We ran ωB97M-V/SMD//B3LYP-D4 with no outer waters on aqueous [Ru(C4H4O5)(H2O)4]⁺ (octahedral, doublet, ligand bound by 1 alcohol O and 1 carboxyl O, protonated at carboxyl O; ligand, in any protonation state: L-malate) and found that its Wiberg bond order from Ru to the ligand's alcohol O is 0.78, its Wiberg bond order from Ru to the ligand's carboxyl O is 0.43, its lowest Wiberg bond order from Ru to water is 0.27 and its highest Wiberg bond order from Ru to water is 0.37.
When the aqueous species Ru(C2H6NO)(H2O)4²⁺ (octahedral, doublet, ligand bound by 1 alcohol O and 1 amine N; ligand, in any protonation state: ethanolamine) is calculated with ωB97M-V/SMD//B3LYP-D4 with no outer waters, the Wiberg bond order from Ru to the ligand's alcohol O is 0.81, the Wiberg bond order from Ru to the ligand's amine N is 0.48, the lowest Wiberg bond order from Ru to water is 0.26 and the highest Wiberg bond order from Ru to water is 0.35.
We ran ωB97M-V/SMD//B3LYP-D4 with no outer waters on the aqueous species Ru(C4H5O6)(H2O)4²⁺ (octahedral, doublet, ligand bound by 1 alcohol O and 1 carboxyl O, protonated at alcohol O and carboxyl O ×2; ligand, in any protonation state: L-tartrate) and found that its Wiberg bond order from Ru to the ligand's alcohol O is 0.73, its Wiberg bond order from Ru to the ligand's carboxyl O is 0.34, its lowest Wiberg bond order from Ru to water is 0.29 and its highest Wiberg bond order from Ru to water is 0.39.